First-principles data

Formula	Symmetry	Case	Method	Result
CrGeMn2S6	R3	neutral Cu interstitial defect (Cu_i), cell size N_atoms = 30	HSE	density of states within about 0.4 eV of the Fermi level 0.277 states/eV per atom; spin polarisation near the Fermi level 31.62 %; net spin moment of the cell 33.85 μB; largest spin moment on one atom 4.352 μB
VZn2CdGa3 intermetallic	C2/m	-	DFT-LDA	density of states within about 0.4 eV of the Fermi level 0.311 states/eV per atom; shear modulus (Hill average) 64.17 GPa; Young's modulus (Hill average) 161.8 GPa; Poisson's ratio (Hill average) 0.261; longitudinal speed of sound in a polycrystal 5.110 km/s; transverse speed of sound in a polycrystal 2.908 km/s